Simulation summary

| compound | symmetry | system | method | remark | result |
|---|---|---|---|---|---|
| amorphous In-Ga-Zn oxide (In:Ga:Zn = 1:3:2) | - | O atom (of a hydroxyl; neighbours Ga at 1.91 Å (which has 5 O), Zn at 2.38 Å (5 O), In at 2.44 Å (4 O); H at 0.988 Å; 0.99 Å from the defect) at interstitial H (charge -1; as a hydroxyl; nearest metals Ga at 2.4 Å, Ga at 2.5 Å, Zn at 2.6 Å, Zn at 2.7 Å and In at 2.8 Å) | HSE06 on r2SCAN geometries | such values missed their lab check; a learned potential made the glass; metals trap two of the electrons, and in HSE06 such forms are almost never as stable as charge +1; the sign means little, as η is near 1 | quadrupole coupling C_Q of ¹⁷O 4.66 MHz; field-gradient asymmetry η 0.98 |
| bond scission in a free CF3NF2 molecule to form CF3 and NF2 | - | parent molecule: pentafluoromethylamine | r2SCAN-D4//ωB97X-D3(BJ) | not checked against measurements | bond dissociation energy at 0 K 2.35 eV |
| O-vacancy defect near the interface of an amorphous HfO2 film on amorphous InGa3Zn2O8 | - | z = 5.8 Å into a-HfO2 (z = 0 at interface 1), bonding neighbors: 4 Hf | TASK | one site in one model; shallow levels aren't counted; a lower structure may be missing | stable charge across the gap of amorphous InGa3Zn2O8 2 e |
| monoclinic (P21/c) HfO2 with Ta on 6.25% of the cation sites and N on 3.12% of the anion sites | - | stress-free, one quasi-random Hf30Ta2O62N2 cell | DFT (LDA) | - | mean static permittivity (at fixed strain) 18.1; lowest principal static permittivity (at fixed strain) 14.6; middle principal static permittivity (at fixed strain) 19.2; highest principal static permittivity (at fixed strain) 20.6 |
| amorphous In-Ga-Zn oxide (In:Ga:Zn = 2:1:1) | - | Zn atom (bonded to 4 O; 3.82 Å from the defect) at interstitial H (charge +1; as a hydroxyl; nearest metals In at 2.6 Å, Ga at 2.6 Å, In at 2.7 Å, Ga at 2.8 Å and In at 2.8 Å) | LAK on r2SCAN geometries | such values missed their lab check; a learned potential made the glass | quadrupole coupling C_Q of ⁶⁷Zn 25.0 MHz |
| an isolated pair of neutral Fe and Tc atoms | - | lowest electronic state found, the interaction energy over the bare nuclei's repulsion | scalar-relativistic r2SCAN | not checked against measurements; r2SCAN's free Tc atom has a configuration that isn't the lowest in CCSD(T) | screening function (1.5 Å apart) 0.000354; screening function (1.6 Å apart) 0.000122; screening function (1.8 Å apart) -8.25e-05; screening function (2 Å apart) -0.000207 |
| α-Al2O3 | R-3c | Cl–H complex (Cl(O)–H(i)), charge +1, spin 1/2, about C1 symmetry, nucleus: O with 4 Al at 1.84 to 1.98 Å and 1 H at 2.01 Å, 2.01 Å from the atom with the most spin | DD-PBE0 on HSE06 geometries | this charge is never the stable one | isotropic ¹⁷O hyperfine coupling a -36.5 MHz; axial ¹⁷O hyperfine coupling b (A∥ = a + 2b) -9.12 MHz; quadrupole coupling eQVzz/h of ¹⁷O 2.11 MHz; net spin on the atom (in its Voronoi cell) 0.049 electrons |
| the gas-phase dissociative electron attachment e⁻ + WI5 → WI4 + I⁻ | - | - | B2GP-PLYP-D3(BJ)//ωB97X-D3(BJ) | not checked against measurements | thermochemical threshold energy at 0 K -1.31 eV |
| clean AlN(10-10) | - | surface N atom (bonded to H and 3 Al; level with the adsorbate-free surface's top heavy atom) beside reacted HCl (split into Cl (on Al) and H (on N)), adsorption density 1.08 nm⁻² | r2SCAN on r2SCAN+rVV10 geometries | other products may be lower | Bader charge of N (ground state) -2.03 e; Bader charge of N (with the core hole, counting its charge) -1.60 e |
| near-interface Si dangling bond with three Si neighbours in HfO2/SiO2/Si(001) | - | 0.6 Å into the Si from interface 4, the lower (001) face of Si against SiO2, total charge 0, reaction: Si• + H2 → Si-H + H | LC-ωPBE | one path at one site in one model; the released atom ends up bonded, not free; an end point may not be fully relaxed; the path dips below its end; the same calculation in HSE06 missed its lab check | energy of the final state relative to the neutral dangling bond alone and H2 in the gas 0.73 eV |
| amorphous Ta2O5 film surface with an areal OH density of 4.7/nm² | - | full inhibitor layer of ethanol (bound by EtOH + OH* → C2H5O* + H2O), 4.7 molecules per nm² in a 1.27 nm² surface cell | ωB97M-V//r2SCAN+rVV10 | r2SCAN+rVV10 missed its lab check on layers' densities and losses; one patch of a glass that a learned potential made; the slab has a lower form | mean reaction energy per molecule -0.25 eV; reaction energy of putting back the most weakly held molecule 0.06 eV |
| ZB Al0.75Sc0.25N containing 8.33% lanthanum (cation basis) | - | no applied stress, one SQS realization with cell contents Al32Sc12La4N48 | HSE06 on r2SCAN+rVV10 geometries | not checked against measurements | energy relative to the wurtzite phase 107.4 meV per formula unit |
| wurtzite GaN doped with 16.7% Lu on the cation sites | - | (0001) film, equibiaxial strain +1%, one SQS realization, cell contents Ga40Lu8N48 | r2SCAN+rVV10 | - | effective coordination number of Ga 4.0; mean bond length of Ga 1.965 Å; effective coordination number of Lu 4.0; mean bond length of Lu 2.166 Å; effective coordination number of N 3.8; mean bond length of N 1.984 Å |
| bare molybdenum(110) | - | reaction Ru(tmm)(CO)3 → Ru(tmm)(CO)2* + CO* (Ru(tmm)(CO)3 = tricarbonyl(trimethylenemethane)ruthenium) at a full inhibitor layer of acetic acid (bound by AcOH → C2H3O* + O* + ½ H2; 3.9 per nm²), less one molecule per cell,, 1.54 nm² surface unit cell | r2SCAN+rVV10 | not checked against measurements; the inhibitors move aside, over an unknown barrier | reaction energy (from the separated reactants to the adsorbed products) -1.22 eV |
| wurtzite GaN doped with 20.8% Sc on the cation sites | - | zero stress, single Ga38Sc10N48 SQS, homogeneous polarization switching via the nonpolar h-BN-like phase | r2SCAN+rVV10 | not checked against measurements | switching barrier 303.8 meV per formula unit; energy of the reversed state relative to the start, with the dopants left in place 0.8 meV per formula unit |
| Si | Fd-3m | (111) nanotwin three interplanar spacings thick, both boundaries taken together | DFT-r2SCAN | not checked against measurements | fault energy 38.6 mJ/m²; fault energy before relaxation 43.0 mJ/m² |
| α-quartz SiO2 | - | As–F complex (As(Si)–F(O)), charge -1, spin 1/2, about C1 symmetry, nucleus: As with 3 O at 1.83 to 2.04 Å, part of the defect and with the most spin | PBEsol on HSE06 geometries | this charge is never the stable one; the isotropic part lacks core polarization; in a test radical the isotropic part was over 25% off the all-electron value | isotropic ⁷⁵As hyperfine coupling a 128 MHz; axial ⁷⁵As hyperfine coupling b (A∥ = a + 2b) 270 MHz |
| HfZrO4 | Pc | F on O's site next to a vacancy of O, an ordered alloy, in its lowest form at each charge | DFT-HSE06 | the supercell may bias an open shell's anisotropy; not checked against measurements | lowest principal value of the elastic dipole (positive if it expands the crystal) (charge 0) -3.9 eV; middle principal value of the elastic dipole (positive if it expands the crystal) (charge 0) 0.3 eV; highest principal value of the elastic dipole (positive if it expands the crystal) (charge 0) 4.1 eV |
| In-Ga-Zn oxide (amorphous, 10:1:1 metal atomic ratio) | - | In atom (bonded to 6 O at 2.05 to 2.36 Å), quenched structure 4, no defects | LAK on r2SCAN geometries | such values missed their lab check, which had only other elements; a learned potential made the glass | quadrupole coupling C_Q of ¹¹⁵In 183 MHz |
| HfAl intermetallic | Cmcm | off-center C on the Al site | RPBE + defect scattering theory | not checked against measurements | residual resistivity in the dilute limit (averaged over directions) 45.8 μΩ cm per at.% |
| bare (10-10) facet of hexagonal wurtzite ZnO | - | C atom (in C9H24HfN3; bonded to 2 H, N and C; one of 3 alike) of the adsorbed product of the step Hf(NEtMe)4 → Hf(NEtMe)3* + NEtMe*, adsorption density 0.75 nm⁻² | r2SCAN ΔSCF on r2SCAN+rVV10 geometries | its lab check passed, but had no case like this; the product may have lower forms | core-level C 1s binding energy (from the vacuum level of the adsorbate-free surface, calibrated to one measured line) 290.79 eV |
| a-InGaZnO4 obtained at a quenching rate of 270 K ps⁻¹ | - | Zn atom (neighbours O at 1.94, 2.07 and 2.08 Å; nearest metal In at 2.82 Å; 1.66 Å from the defect) with the most spin in its sphere at an O vacancy holding one H (charge 0; as H on metal; the missing O was bonded to 1 In, 1 Ga and 1 Zn; nearest metals Zn at 1.7 Å, In at 2.1 Å, Ga at 2.5 Å, Zn at 3.2 Å and Zn at 3.5 Å) | LAK on r2SCAN geometries | a learned potential made the glass; this form is never the stable one in HSE06 | net s spin on the atom (in its PAW sphere) 0.093 electrons; net p spin on the atom (in its PAW sphere) 0.065 electrons; net d spin on the atom (in its PAW sphere) -0.002 electrons |
| Cl in place of one Ti atom 3.8 Å below the Si/Ti-terminated Ti5Si3(0001) surface | - | - | BEEF-vdW on rescaled rev-vdW-DF2 geometries | the same calculation in rev-vdW-DF2 missed its lab check on pure metals | substitution energy (Cl taken from gaseous HCl minus ½ H2, Ti returned to solid Ti) 4.78 eV |
| an O vacancy with 2 N in place of 2 O beside it near the interface of amorphous SiO2 on amorphous InGaZnO4 (model 2) | - | 0.4 Å into the amorphous SiO2 from interface 1 | DFT-r2SCAN | one site in one model; one charge is only metastable; includes a wider rearrangement of the stack; the same calculation in HSE06 missed its lab check | transition level above valence band of amorphous InGaZnO4 (0/-1) 3.79 eV; transition level above valence band of amorphous InGaZnO4 (0/-2) 2.87 eV |
| beta-Si3N4 | P63/m | P–P complex (P(Si)–P(Si)), charge -1, spin 1/2, about C1 symmetry, nucleus: N with 2 Si at 1.73 Å and 1 P at 1.76 Å, 1.76 Å from the atom with the most spin | DFT-HSE06 | this charge is never the stable one | net p spin on the atom (in its PAW sphere) 0.024 electrons |
| SiFI2_ads → SiFI_ads + I_ads on silicon-terminated NiSi2(111) | - | - | RPBE//rev-vdW-DF2 | - | activation barrier from the adsorbed reactant 0.74 eV |
| bimolecular gas-phase insertion step SiCl2 + ZnCl2 → Zn(SiCl3)Cl | - | - | PW6B95-D3(BJ)//ωB97X-D3(BJ) | - | reaction enthalpy at 298 K -142.2 kJ/mol |
| In-Ga-Zn oxide (amorphous, 3:1:1 metal atomic ratio) | - | O atom (bonded to 2 In and 1 Ga; 2.77 Å from the defect) at interstitial H (charge -1; as H on metal; nearest metals Zn at 1.7 Å, In at 1.9 Å, In at 3.0 Å, In at 3.3 Å and Ga at 3.4 Å) | HSE06 on r2SCAN geometries | such values missed their lab check; a learned potential made the glass; usually not the lowest form at this charge | quadrupole coupling C_Q of ¹⁷O 5.10 MHz |
| Al | Fm-3m | Ti-F pair (Ti on Al's site and F off-centre on a vacant Al site), 108-site supercell, 4.34 Å apart, on lattice sites 4.88 Å apart, sharing 1 host neighbour, F beside 3 Al | DFT-r2SCAN | this method missed its lab check on indium's pairs in Cu and Ag; may include binding to the vacancy beside F; the interaction reaches far, so further shells and periodic images may matter; may not be converged with the k-mesh | binding energy (positive if they attract) 0.040 eV |
| dissociative attachment process e + OsF2 → F⁻ + OsF in the gas phase | - | - | r2SCAN-D4//ωB97X-D3(BJ) | not checked against measurements; includes a large, rough spin-orbit shift | thermochemical threshold energy at 0 K 1.97 eV |
| gas-phase reaction ScCl2(NH2) → ScCl2 + NH2 | - | - | CCSD(T)//PBE0-D3(BJ) | not checked against measurements | bond dissociation enthalpy at 298 K 431.2 kJ/mol |
| the gas-phase dissociative electron attachment e⁻ + HfCpF → HfCp⁻ + F | - | - | ωB97M-V//ωB97X-D3(BJ) | not checked against measurements; spin-contaminated | thermochemical threshold energy at 0 K 6.70 eV |